[r2SCAN] monoclinic Ag₂ZrS₃ in C2/m: splitting of the top two valence bands = 0.01 eV
[r2SCAN+rVV10] ZrSnCl6 in R-3: splitting of the top two valence bands = 1.09 eV
[r2SCAN] tetragonal GeSi₃ in P-4m2: splitting of the top two valence bands = 0.00 eV
[r2SCAN+rVV10] BaZrTe3 in Pnma: splitting of the top two valence bands = 0.00 eV
[r2SCAN+rVV10] cubic Cs₂PCl₇ in Fm-3m: splitting of the top two valence bands = 0.00 eV
[r2SCAN] LaNb3O9 in C2: splitting of the top two valence bands = 0.00 eV
[r2SCAN+rVV10] C16H13BrN2O3 in Cc: splitting of the top two valence bands = 0.00 eV
[r2SCAN] triclinic BaSrBiSbO₆ in P-1: splitting of the top two valence bands = 0.10 eV
[r2SCAN+rVV10] monoclinic C₅H₆N₂O₄ in C2/c: splitting of the top two valence bands = 0.00 eV
[r2SCAN] rhombohedral Zr₂Ru₃Bi₂ in R3m: splitting of the top two valence bands = 0.00 eV
[r2SCAN] orthorhombic Rb₂KNpO₅ in Immm: splitting of the top two valence bands = 0.09 eV
[r2SCAN+rVV10] KHg2AlBr4 in P1: splitting of the top two valence bands = 1.60 eV
[r2SCAN] triclinic Mg₄Sb₂O₉ in P-1: splitting of the top two valence bands = 0.02 eV
[r2SCAN+rVV10] BaSrCdBiAs in Cmc21: splitting of the top two valence bands = 0.15 eV
[r2SCAN+rVV10] Cs2PbCdBr6 in Fm-3m: splitting of the top two valence bands = 0.75 eV
[r2SCAN+rVV10] trigonal KRhRuCl₆ in P312: splitting of the top two valence bands = 0.00 eV
[r2SCAN] chalcopyrite zinc tin nitride: splitting of the top two valence bands = 0.00 eV
[r2SCAN+rVV10] monoclinic NbOICl₂ in C2: splitting of the top two valence bands = 0.12 eV
[r2SCAN] trigonal Nd₆CdSi₂S₁₄ in P3: splitting of the top two valence bands = 0.05 eV
[r2SCAN] cubic Ag₄(SO₄)Te in P2₁3: splitting of the top two valence bands = 0.00 eV
[r2SCAN+rVV10] rhombohedral Na₃Li₃MgBr₈ in R-3m: splitting of the top two valence bands = 0.00 eV
[r2SCAN+rVV10] triclinic C₆H₉BrN₂O₆P₂ in P-1: splitting of the top two valence bands = 0.02 eV
[r2SCAN] La5O4(SeO3)2Br3 in C2/m: splitting of the top two valence bands = 0.02 eV
[r2SCAN+rVV10] cubic Fr₂KErCl₆ in Fm-3m: splitting of the top two valence bands = 0.00 eV
[r2SCAN] monoclinic NaCa₂LaO₄ in P2/m: splitting of the top two valence bands = 0.21 eV
[r2SCAN+rVV10] tetragonal Rb₃Ge₂Br₅Cl₂ in I4/mmm: splitting of the top two valence bands = 0.43 eV
[r2SCAN] triclinic Ba₂ZnSc(BO₃)₃ in P-1: splitting of the top two valence bands = 0.00 eV
[r2SCAN] monoclinic SrMoO₃(HAsO₄)·H₂O in C2/c: splitting of the top two valence bands = 0.00 eV
[r2SCAN] monoclinic BaBiMgF₇ in P2₁/c: splitting of the top two valence bands = 0.00 eV
[r2SCAN] monoclinic SrYBO₄ in P2₁/m: splitting of the top two valence bands = 0.26 eV
[r2SCAN] orthorhombic Cd₂ZnSnF₈ in Cmmm: splitting of the top two valence bands = 1.95 eV
[r2SCAN+rVV10] monoclinic Ba₂MgGa₂As₄ in C2/m: splitting of the top two valence bands = 0.97 eV